Calculated properties

Task: estimate the RPBE result for Zn_6 on NH-terminated TiN(111), NH filling every site of the next N layer (lowest-lying isomer found, unreacted with the support) (remark: the same calculation in r2SCAN+rVV10 missed its lab check; includes a change of depth between the clusters; an idealized termination).
Answer: energy to split into adsorbed clusters of 3 and 3 atoms 0.43 eV